Ru4 Ti1 (No. 87)
functional: r²SCAN
mass density: 10.72 g/cm^3
mean distance to the closest neighbouring atom: 2.614 angstrom
unit-cell parameter a: 6.073 angstrom
c lattice constant: 3.799 angstrom
avg. NN distance at the Ru site (12 neighbors): 2.702 angstrom